Computed values

monoclinic Al1 As4 In3 (space group Pm, monoclinic)
functional: DFT-PBEsol
lowest optical phonon at the zone centre (negative if imaginary): 39.29 cm⁻¹

rhombohedral Cd1 S2 Se3 Zn4 (space group R3m, rhombohedral)
functional: r2SCAN+D3(BJ)-ATM
electron effective mass: 0.14 electron masses

TaIr4Al5 (space group P4/mmm)
functional: MACE-MPA-0 (machine-learned potential)
elastic constant C44: 129.9 GPa
Poisson's ratio (Hill average): 0.316
longitudinal speed of sound in a polycrystal: 5.396 km/s
transverse speed of sound in a polycrystal: 2.799 km/s
elastic Debye temperature: 385.3 K

Cs2Ta2TeSSe4 (space group P1)
functional: DFT-r2SCAN
shear modulus (Hill average): 8.79 GPa
Young's modulus (Hill average): 22.37 GPa
Poisson's ratio (Hill average): 0.273
longitudinal speed of sound in a polycrystal: 2.228 km/s
transverse speed of sound in a polycrystal: 1.246 km/s
elastic Debye temperature: 129.6 K

CuInSb (space group P4/nmm)
functional: MACE-MPA-0 (machine-learned potential)
formation energy: 0.06 eV per atom

Hg3Ga3TeSe2I3 (space group P31m)
functional: r2SCAN+D3(BJ)
volume: 30.9 Å³ per atom

orthorhombic O4 Pd1 Sr2 (space group Cmmm, orthorhombic)
functional: DFT-HSE06
calculated band gap: 2.38 eV

monoclinic Ge1 Si3 (space group P2/m, monoclinic)
functional: DFT-PBEsol
volume: 20.7 Å³ per atom